DFT results

At the PBEsol level, ordered Sn0.125Si0.875 (Cmm2) (remark: without LO-TO splitting) shows a maximum zone-center phonon frequency (no LO-TO splitting) of 504 cm⁻¹.
At the PET-OMat-S (machine-learned potential) level, Au5Sr (P6/mmm) (fixed SrPt5 cell) (remark: without LO-TO splitting) shows a maximum zone-center phonon frequency (no LO-TO splitting) of 223 cm⁻¹.
At the PET-MAD-S 1.6 (machine-learned potential) level, ordered Nb0.5Ta0.5WMo2 (P4/mmm) (remark: without LO-TO splitting) shows a maximum zone-center phonon frequency (no LO-TO splitting) of 243 cm⁻¹.
According to r2SCAN, RhCoIr2Ba2B4 (C222) (remark: without LO-TO splitting) has a maximum zone-center phonon frequency (no LO-TO splitting) of 730 cm⁻¹.
At the BEEF-vdW level, CaCsP (P4/nmm) (remark: without LO-TO splitting) shows a maximum zone-center phonon frequency (no LO-TO splitting) of 229 cm⁻¹.
According to PBEsol, CdPb3S3Se (R3m) (on the lattice of MgPb3S3Se) (remark: without LO-TO splitting) has a maximum zone-center phonon frequency (no LO-TO splitting) of 242 cm⁻¹.
At the HSE06 level, Al4Sb3As (R-3m) (remark: without LO-TO splitting) shows a maximum zone-center phonon frequency (no LO-TO splitting) of 283 cm⁻¹.
At the r2SCAN level, YO2 (C2/m) (remark: without LO-TO splitting) shows a maximum zone-center phonon frequency (no LO-TO splitting) of 898 cm⁻¹.
According to r2SCAN, TaNbW2Mo8 (P-1) (+2.4% biaxial strain in the (100) plane) (remark: without LO-TO splitting) has a maximum zone-center phonon frequency (no LO-TO splitting) of 271 cm⁻¹.
According to BEEF-vdW, Te2Se (P6_3mc) (at 1.5 GPa) (remark: without LO-TO splitting) has a maximum zone-center phonon frequency (no LO-TO splitting) of 194 cm⁻¹.
According to PBEsol, Al3CuPt2 (P-3m1) (remark: without LO-TO splitting) has a maximum zone-center phonon frequency (no LO-TO splitting) of 304 cm⁻¹.
According to PBEsol, Ba2CuO2Cl (R-3m) (remark: without LO-TO splitting) has a maximum zone-center phonon frequency (no LO-TO splitting) of 645 cm⁻¹.
At the HSE06 level, hexagonal close-packed Ru (-2% [1-100] uniaxial strain) (remark: without LO-TO splitting) shows a maximum zone-center phonon frequency (no LO-TO splitting) of 263 cm⁻¹.
According to HSE03, SnZn2Zr2 (Cmmm) (remark: without LO-TO splitting) has a maximum zone-center phonon frequency (no LO-TO splitting) of 252 cm⁻¹.
At the r2SCAN level, VZrTi2Ge2 (P-4m2) ((001) biaxial strain, ε∥ = -1.5%, ε⊥ = 0) (remark: without LO-TO splitting) shows a maximum zone-center phonon frequency (no LO-TO splitting) of 340 cm⁻¹.
At the PET-OMat-S (machine-learned potential) level, V2TaNbC4 (P2/m) (remark: without LO-TO splitting) shows a maximum zone-center phonon frequency (no LO-TO splitting) of 677 cm⁻¹.